DFT results

HISS run on beta-Si3N4 (P63/m), Mn on Si's site, net spin 2 μB at charge +1 and 3 μB at charge 0 (remark: such values missed their lab check) finished: emission width at 0 K (electron capture at charge +1) = 0.67 eV
hybrid DFT (HSE06) run on Sn on Si's site in free-standing monolayer MoSi2N4 (remark: such sites, shapes and spins missed their lab check) finished: net spin moment (charge 0) = 0.0 μB, distance from the Sn atom to its nearest neighbour, N (charge 0) = 1.98 Å, Bader charge of the Sn atom (charge 0) = 2.17 e, net spin moment (charge -1) = 1 μB, distance from the Sn atom to its nearest neighbour, N (charge -1) = 2.17 Å, Bader charge of the Sn atom (charge -1) = 1.27 e
HSE06 on r2SCAN geometries run on amorphous In-Ga-Zn oxide (In:Ga:Zn = 1:3:6), O atom (bonded to 1 In, 1 Ga and 1 Zn; 1.74 Å from the defect) at interstitial H (charge +1; as a hydroxyl; nearest metals Ga at 2.3 Å, Zn at 2.5 Å, In at 2.6 Å, In at 2.9 Å and Ga at 2.9 Å) (remark: such values missed their lab check; a learned potential made the glass; the sign means little, as η is near 1) finished: quadrupole coupling C_Q of ¹⁷O = 4.60 MHz
r2SCAN+rVV10 run on adsorbate-free Ir(111), C atom (in C14H17Ru; bonded to H, 2 C and Ru; one of 7 alike) of the adsorbed product of the step Ru(EtCp)2 → C14H17Ru* + H* (Ru(EtCp)2 dissociates at a C-H bond of an ethyl's CH3), 0.98 nm⁻² coverage (remark: the product may have lower forms) finished: bond length C-H = 1.08 Å, shortest bond length C-C = 1.42 Å, longest bond length C-C = 1.43 Å, bond length C-Ru = 2.20 Å, height above the adsorbate-free surface's top heavy atom = 4.2 Å
hybrid DFT (HSE06) run on monoclinic (P21/c) Hf0.5Zr0.5O2 with S on 6.25% of the anion sites, zero pressure, one Hf16Zr16O60S4 SQS (remark: not checked against measurements) finished: shortest edge of the pseudocubic cell = 5.194 Å, middle edge of the pseudocubic cell = 5.242 Å, longest edge of the pseudocubic cell = 5.283 Å
HSE06 (relaxed in HSE06) run on self-trapped holes (a peroxide at charge +2) in amorphous Ga2O3, on atoms within a few Å of an O site at the top of the valence band, originally bonded to Ga at 1.78 Å, Ga at 1.92 Å, Ga at 1.94 Å, Fermi level at the conduction band minimum, against the perfect film (remark: a learned potential made the glass; not checked against measurements, and a related check on crystals missed; one site in one model) finished: formation energy (charge +2) = 4.51 eV
DFT-PBEsol run on polar orthorhombic (Pca21) Hf0.5Zr0.5O2 with B on 6.25% of the cation sites and compensating vacancies on 1.56% of the O sites, stress-free, one quasi-random Hf15Zr15B2O63 cell (remark: not checked against measurements) finished: lattice constant a = 5.233 Å, lattice constant b = 5.053 Å, lattice constant c = 5.049 Å
r2SCAN+rVV10//rev-vdW-DF2 run on the reaction SiHCl3* → SiCl3* + H* on Mo(321) (remark: the same calculation in rev-vdW-DF2 missed its lab check; the path may rise further; it probably has a faster way to split; only an estimate, as no saddle converged; further bonds break past the saddle) finished: activation barrier from the adsorbed reactant = 0.11 eV, energy of the transition state relative to the gas-phase reactant = -0.88 eV
r2SCAN+rVV10 run on F-terminated α-cristobalite SiO2(101) (4.9 F nm⁻²), etch step (*O)3SiF + CHF3(g) → (*O)2SiF2 + *OCHF2 (CHF3 breaking the Si-O back bond), in-plane cell area of 1.63 nm² finished: zero-point correction to the activation barrier (from the adsorbed state) = -0.05 eV, zero-point correction to the transition-state energy (relative to the separated reactants) = -0.04 eV, zero-point correction to the adsorption energy before reaction = 0.01 eV, zero-point correction to the reaction energy (from the separated reactants to the product) = 0.05 eV
scalar-relativistic ωB97M-V run on two-atom system of uncharged S and Tc in free space, lowest-lying state found, classical elastic scattering, repulsive part of the interaction, vs. relative kinetic energy (remark: not checked against measurements) finished: momentum-transfer cross section (at 100 eV) = 3.72 Å², momentum-transfer cross section (at 300 eV) = 2.34 Å², momentum-transfer cross section (at 1000 eV) = 1.19 Å², momentum-transfer cross section (at 3000 eV) = 0.575 Å²
LAK on r2SCAN geometries run on amorphous phase of InGaZnO4 (3 K/ps quench), O atom (neighbours Zn at 1.90 Å (which has 3 O), In at 2.19 Å (5 O), Zn at 2.22 Å (5 O), In at 2.25 Å (6 O); 3.28 Å from the defect) at an O vacancy (charge +1; the missing O was bonded to 2 In, 1 Ga and 1 Zn; nearest metals Zn at 1.8 Å, In at 2.0 Å, Ga at 2.1 Å, In at 3.1 Å and Ga at 3.6 Å) (remark: a learned potential made the glass; it may ionize in a larger cell; this form is never the stable one in HSE06) finished: net s spin on the atom (in its PAW sphere) = 0.004 electrons, net p spin on the atom (in its PAW sphere) = 0.041 electrons
DFT (r2SCAN) run on YRh2Ge2 (I4/mmm) finished: lattice constant a = 4.110 Å, lattice constant c = 10.298 Å [measured: a = 4.103, c = 10.207 Å (CeAl2Ga2 type)]
HISS run on regular Ga-O bond near the interface of amorphous SiO2 on β-Ga2O3(-201), 0.0 Å into the β-Ga2O3 from interface 1, total charge 0, reaction: Ga-O + H2 → Ga-H + H-O (remark: one path at one site in one model; the bonds that change differ from those named; not checked against measurements) finished: forward barrier = 0.05 eV, reverse barrier = 1.14 eV, reaction energy (final less initial state) = -1.09 eV
harmonic transition-state theory on r2SCAN+rVV10//rev-vdW-DF2 run on CH3C* → CH2C* + H* on the Si-terminated NiSi2(111) surface (remark: the same calculation in rev-vdW-DF2 missed its lab check on barriers) finished: log10 of the forward rate constant in s⁻¹ (200 °C) = 4.2, log10 of the forward rate constant in s⁻¹ (300 °C) = 5.7, log10 of the forward rate constant in s⁻¹ (400 °C) = 6.8, log10 of the backward rate constant in s⁻¹ (300 °C, per site at unit coverages) = 3.8
DFT (r2SCAN) run on tetragonal BaTiO3 (P4mm), Co-for-Ti substitution (remark: the perfect host is probably unstable at 0 K; this charge state isn't settled) finished: Bader charge of the Co atom (defect charge +1) = 1.73 e, Bader charge of the Co atom (defect charge 0) = 1.77 e
DFT-PBEsol run on tetragonal (P42/nmc) Hf0.5Zr0.5O2 with Ce on 12.5% of the cation sites, clamped to the polar phase's (111) plane at +2% biaxial strain, in its own lowest orientation, one quasi-random Hf14Zr14Ce4O64 cell (remark: the same calculation in r2SCAN+rVV10 missed its lab check; the tetragonal cell is distorted, and is tetragonal only on average) finished: mean static permittivity (at fixed strain) = 34.1, static permittivity normal to the film (at fixed strain, with its fourfold axis at about 55° to the film's normal) = 31.8, lowest principal static permittivity (at fixed strain) = 23.6, middle principal static permittivity (at fixed strain) = 37.2, highest principal static permittivity (at fixed strain) = 41.3